We ran rev-vdW-DF2 on the band of the Si-O stretch of O bonded to B and Si (mixed with the B-O stretch of O bonded to B and Si; the lower in wavenumber of 2 such; one mode per cell) at the reacting site after the step B-O-H* + Hf(NMe2)4 → B-O-Hf(NMe2)3* + HNMe2 (earlier: BCl3 binds at O-H and loses Cl as HCl, then H2O replaces the grafted group's Cl with OH, releasing HCl (twice)) on alpha-cristobalite SiO$_2$ (101) surface carrying 4.9 × 10¹⁴ single silanols/cm² (1.6 nm² cell) (remark: such values missed their lab check in r2SCAN+rVV10; the product may have lower forms) and found that its vibrational frequency in the harmonic approximation is 780 cm⁻¹.